First-principles data

When an O atom (in C6H15O3Ti; bonded to C and Ti) of the adsorbed product of the step O-Ti(OiPr)3* + H2O → O-Ti(OH)(OiPr)2* + iPrOH (earlier: Ti(OiPr)4 binds at O-H and loses OiPr as iPrOH) on hydroxylated (001) surface of anatase TiO₂ with 4.7 terminal OH groups per nm² (surface concentration Γ = 0.78 nm⁻²) is calculated with r2SCAN on r2SCAN+rVV10 geometries (remark: the real surface's full reconstruction is left out; the product may have lower forms), the Bader atomic charge q(O) in the electronic ground state is -1.12 e, the Bader charge on core-ionised O, counting the hole's positive charge is -0.69 e and the change in adsorbate Bader electron population from the ground state to the core-hole state (overestimates electron transfer) is 0.26.
We ran RPBE//rev-vdW-DF2 on the elementary step CCHCHCHC* + * → CCHCHCC* + H* on Cu(111) (remark: a much lower path may exist) and found that its barrier height from the adsorbed reactant to the transition state is 1.92 eV.